Simulation summary

yttrium aluminum chromium nitride (Y6AlCr2N3) [#12]; GGA-PBEsol (remark: not the ground state); E_mix (ref. Y2CrN and Y2AlN, both R-3m) -13.93 meV per atom; Poisson's ratio (Voigt–Reuss–Hill average) 0.246; longitudinal wave speed c_L in a polycrystal 5.161 km s⁻¹; transverse wave speed c_T in a polycrystalline solid 2.997 km s⁻¹; Debye temperature from elastic constants 369.4 K
zirconium copper arsenide (Zr2CuAs4) [#115], ε_biax = -1.5% in the (001) plane; r²SCAN; electronic density of states near the Fermi level (within about 0.2 eV) 0.204 states/eV per atom; strain energy per atom 5.011 meV per atom; direction-averaged in-plane stress σ_ip (positive for tension) -2.870 GPa
chromium nitride (Cr3N) [#182], ε_biax = -4.5% in the (0001) plane, all other strains zero; HSE12s; electronic density of states near the Fermi level (within about 0.2 eV) 0.571 states/eV per atom; strain energy per atom 110.3 meV per atom; direction-averaged in-plane stress σ_ip (positive for tension) -45.68 GPa
Cs5AuO2Se [#123]; GGA-PBEsol; min. optical phonon freq. at Γ (imag. as negative) 23.32 cm-1
trirutile-type MgBi2O6, ε_biax = -1% in the (001) plane; r²SCAN (remark: doubtful); min. optical phonon freq. at Γ (imag. as negative) 58.44 cm-1
InGa2NAs2 [#44]; DFT-LDA (remark: doubtful: it includes the strain energy of another functional's geometry); ΔH_f -0.14 eV atom⁻¹
SrGaAlTeSe3 [#39]; PET-OMAD-S (machine-learned potential); min. optical phonon freq. at Γ (imag. as negative) 43.16 cm-1
ZrPtSn [F-43m], +1.5% uniaxial strain along [001]; PET-OMAD-S (machine-learned potential) (remark: without LO-TO splitting); top zone-centre optical mode 188 cm-1